β-Si$_3$N$_4$(0001) with surface densities of 6.0 nm⁻² for NH$_2$ and 6.0 nm⁻² for NH, band of the antisymmetric N-H stretch of NH2 bonded to Hf (the higher in wavenumber of 2 such; one mode per cell) at the reacting site after the step N-HfCl2(NH2)* + NH3 → N-HfCl(NH2)2* + HCl (earlier: HfCl4 binds at N-H and loses Cl as HCl, then NH3 replaces the grafted group's Cl with NH2, releasing HCl), 1.5 nm² supercell; rev-vdW-DF2 (remark: the product may have lower forms); mean length of the stretching bonds 1.022 Å
hydroxylated α-Al2O3(0001), with 15.3 bridging OH per nm², band of the O-H stretch of OH bonded to two Al (one mode per cell) at the reacting site before the step O-SiMe3* + TiCl4 → O-TiCl3* + SiMe3Cl (earlier: SiMe3(NMe2) binds at O-H and loses NMe2 as HNMe2), 1.4 nm² cell; r2SCAN+rVV10; mean length of the stretching bonds 0.961 Å; Cartesian force constant between the bond's two atoms (along the bond) 49.0 eV/Å²